formula, method, ρ [g/cm3], average nearest-neighbor distance [Å], lattice constant a [Å], unit-cell parameter c [Å], avg. NN distance at the S site (4 neighbors) [Å], experimental value
wurtzite ZnS, GGA-PBEsol, 4.199, 2.321, 3.785, 6.213, 2.322, "density = 4.09 g/cm³ (wurtzite 2H, X-ray density), a = 3.814, c = 6.258 Å (hexagonal)"